crystal  symmetry  system  theory  remark  result  measured
HfZr2 intermetallic  P6/mmm  (10-10) surface, 12.9-Å-thick slab  PBEsol  -  density of electronic states g(E) within roughly 0.2 eV on either side of the Fermi level 1.097 states/eV per atom  -
CuAgSnS2Se  P2_1  -  PET-OMAD-S (machine-learned potential)  -  compression modulus 62 GPa  -
VTaO4  P21/c  (010) surface, 7.0 Å film  LDA  -  density of electronic states g(E) within roughly 0.2 eV on either side of the Fermi level 0.617 states/eV per atom; near-EF spin polarization 70.03 %; largest single-site spin moment (m_max) 1.630 Bohr magnetons  -
Sc4PdNi3 intermetallic  R-3m  Ag dopant on a Pd site, sublattice concentration 1/4  HSE06  -  density of electronic states g(E) within roughly 0.4 eV on either side of the Fermi level 0.523 states/eV per atom  -
Pd9Au2Ag intermetallic  P4/mmm  neutral N at an interstitial site, 24-atom supercell  r2SCAN-L  -  density of electronic states g(E) within roughly 0.4 eV on either side of the Fermi level 1.041 states/eV per atom  -
tantalum tungsten vanadium sulfide Ta2WVS8  Pmm2  neutral missing Ta atom (site 2 of 2), 24-atom supercell, elemental reference states  HSE06+D3(BJ)  doubtful: it includes the strain energy of another functional's geometry  E_form 6.69 eV  -
Mg2Y3CrS8  R-3m  As substituting for S (next to 1 Mg and 3 Y), 1 in 16  r2SCAN  -  largest single-site spin moment (m_max) 2.980 Bohr magnetons  -
strontium titanium oxide SrTiO3  P2_1/m  (010) surface, 3.8-Å-thick slab  HSE06  -  electron affinity 1.12 eV  SrTiO3 (perovskite, Pm-3m): electron affinity 4.1 eV
Sr3Mg2 intermetallic  P4/mmm  -  PET-OMAD-S (machine-learned potential)  -  stiffness matrix element C44 15.89 GPa; Poisson's ratio (Voigt–Reuss–Hill average) 0.236; longitudinal sound velocity vl (polycrystalline) 3.397 km/s; transverse wave speed cT in a polycrystalline solid 1.996 km/s; θD from elastic constants 194.9 K  -
iron nickel gallium nitride Fe6NiGaN2  Fm-3m  neutral missing Ni atom, 40-atom supercell, elemental reference states  r2SCAN  -  E_form 0.96 eV  -
Mg2ZrRh intermetallic  P4mm  (110) surface, 4.6-Å-thick slab  PBEsol  -  theoretical band gap 0.00 eV  -
SrCaNI  R3m  neutral Sr-on-Ca antisite, 28-atom cell  PBEsol  -  theoretical largest eigenvalue gap in the neighborhood of the Fermi level 1.999 eV; theoretical energy of the lowest unoccupied state relative to the highest occupied state 1.999 eV  -